compound  symmetry  system  theory  n(0) (IPA)  zero-frequency birefringence at the independent-particle level
ScHCl2  P6_3/mmc, #194  gap: HSE06, wavelength: 589, thickness: 500  r2SCAN+rVV10 with independent particles and HSE06's gap, at long wavelengths  2.10  0.160